{"formula": "ScInGe₂O₇", "sg": "No. 5", "case": "point defect Y_Sc, 1 in 4", "xc": "PBEsol", "ΔE_sub [eV]": -0.40}
{"formula": "Ga3AlP2As2", "sg": "Cmm2", "case": "O substituting for P, 1 in 8", "xc": "r2SCAN", "lattice parameter a [Å]": 7.768, "lattice constant b [Å]": 7.893, "c-axis length [Å]": 5.513, "average distance from the dopant site to its 4 nearest neighbors [Å]": 2.244, "change in cell volume per atom [%]": -1.845}
{"formula": "BaCa₂Mg", "sg": "No. 12", "case": "point defect Cs_Ba, 1 in 8", "xc": "PBEsol", "ΔE_sub [eV]": 1.09}
{"formula": "Mg2Pd", "sg": "I41/amd", "case": "neutral Mg vacancy (14-fold site), 48-atom cell", "xc": "r2SCAN", "mean outward relaxation of the nearest neighbours around the defect [Å]": 0.000, "maximum atomic displacement in the host lattice [Å]": 0.164}
{"formula": "CaAuAl", "sg": "No. 157", "case": "point defect Au_Ca×, 27-atom cell", "xc": "sX-LDA", "DOS near E_F (about ±0.4 eV) [states/eV per atom]": 0.438}
{"formula": "MgRhSi₂", "sg": "No. 63", "case": "point defect Rh_Si×, 32-atom cell, from the pure elements", "xc": "r²SCAN+SOC", "remark": "doubtful: it includes the strain energy of another functional's geometry", "E_form [eV]": 0.05}
{"formula": "NbWSi3C5", "sg": "P3m1", "case": "neutral Cu interstitial, 40-atom cell", "xc": "HSE06", "remark": "doubtful: the cells may differ in a second way, such as a distortion that only some of them made, so their differences needn't come from the stated change", "DOS near E_F (about ±0.4 eV) [states/eV per atom]": 0.144}
{"formula": "Al₃BP₃As", "sg": "No. 25", "case": "point defect Sn_P (next to 2 Al and 2 B), 1 in 12", "xc": "r2SCAN", "net magnetic moment of the simulation cell (spin only) [μ_B]": 1, "largest atomic spin magnetic moment [μ_B]": 0.135}